Calculated properties

Compound; Symmetry; System; Method; Result
ordered AlP0.4As0.6; R3m; biaxial ε∥ = -1%, (0001) plane; GFN1-xTB (tight binding); volume 21.2 Å^3/atom
SnNi4O8; R-3m; -; r²SCAN; largest atomic spin magnetic moment 1.680 μ_B